[DFT-HSE06] orthorhombic MnFePtNi5 (space group Amm2, No. 38): N(E) within ~0.2 eV of EF = 0.157 states/eV per atom, spin polarization around the Fermi energy = 29.57 %, largest on-site spin moment = 3.928 μ_B
[CHGNet 0.3.0 (machine-learned potential)] monoclinic ZrTi4Ir (space group C2/m, No. 12), (001) plane strained biaxially by +2.25%: mean atomic volume = 17.5 A^3/atom
[DFT-r2SCAN] SrCaCu2F8 (space group I422): formation energy from the elements = -3.06 eV/atom
[r²SCAN0] orthorhombic GeH2ClI (space group Pna21, No. 33), P = 8 GPa: calculated smallest direct gap = 5.121 eV
[DFT-PBEsol] monoclinic ordered Al0.5In0.5B4P3Sb2 (space group Pm, No. 6), +2% axial strain along [010] at fixed cross-section (remark: doubtful: the gap is so narrow that the bands may be crossed or inverted): calculated E_gap = 0.11 eV
[mBEEF] elpasolite cesium sodium scandium chloride, (001) plane strained biaxially by +2% (remark: doubtful): reciprocal of the direction-averaged inverse hole effective mass = 2.073 mₑ
[SevenNet-l3i5 (machine-learned potential)] orthorhombic Al5N3O3 (space group Pmm2, No. 25): formation energy from the elements = -2.08 eV/atom
[DFT-PBEsol] tetragonal La2CuAu3Sn4 (space group P-4m2, No. 115), (110) plane strained biaxially by +1.6%: mean atomic volume = 23.6 A^3/atom